formula; space group; functional; remark; excess enthalpy over a mechanical mixture of C2/m SrLaAgSe3 and C2/m SrLaAgS3 [meV atom⁻¹]
ordered SrLaAgSe2.5S0.5; C2/m, no. 12; DFT (LDA); doubtful: it includes the strain energy of another functional's geometry; 7.966